Within r2SCAN, P42/nmc-phase HfO2 whose cation sites are 6.25% Sc and whose O sites are 1.56% vacant, the vacancies compensating the dopant (fully relaxed, single Hf30Sc2O63 SQS) (remark: not checked against measurements; the tetragonal cell is distorted, and is tetragonal only on average) is found to have a mean optical dielectric constant of 4.67.